Calculated properties

## ZnTeO4 in P2/c, +3.6% biaxial strain in the (010) plane, other dimensions held
HSE06 results
computed band gap Eg: 2.5 eV

## BaO in P42/mnm
WC results
computed band gap Eg: 1.6 eV
measured: BaO (rocksalt, Fm-3m): band gap 4.0 eV

## SnPSe in Immm, orthorhombic
r2SCAN+SOC results
computed band gap Eg: 0.2 eV

## Cu2ZnSiS2Se2 in Fmm2, orthorhombic
HSE06 results
computed band gap Eg: 2.0 eV

## Zr2PdN in P63/mmc, hexagonal
mBEEF results
computed band gap Eg: 0.0 eV

## BaAl2Se2Te2 in Cccm, orthorhombic, +2% [100] uniaxial strain, lateral dimensions fixed
DD-r2SCANH+SOC results
computed band gap Eg: 3.4 eV

## Mg5Pd in P-62m, hexagonal
SCAN+rVV10 results
computed band gap Eg: 0.0 eV

## ordered Ba0.25Ca0.75Se in Pm-3m, cubic
TPSSh results
computed band gap Eg: 2.7 eV

## ordered Ta0.5Nb0.5C in I41/amd, tetragonal
PBEsol+DMFT results
computed band gap Eg: 0.0 eV

## ordered CdS0.5Te0.5 in P-4m2, tetragonal
B3LYP results
computed band gap Eg: 1.6 eV

## Zr2SnS5Se in P3m1
HSE12s results
computed band gap Eg: 1.2 eV

## Li2AcAlSe3S in Cm, monoclinic
HSE06 results
computed band gap Eg: 3.1 eV